Computed values

## CsGaSe₂ in C2/c, #15
DFT-LDA results
effective mass of electrons: 0.24 m0